| crystal | system | functional | remark | solute energy at the most stable free-surface site on either side of the fracture, relative to substitutional solution in bulk Ru (negative = segregates) [eV] |
|---|---|---|---|---|
| Sn at the Σ7 (0001) twist grain boundary in hcp Ru | one solute atom per 1.33 nm² | DFT-r2SCAN | not checked against measurements | -2.57 |